Computed values

formula, symmetry, theory, E_g (HSE06) [eV]
EuBe3Al2O7, R3m, HSE06, 3.24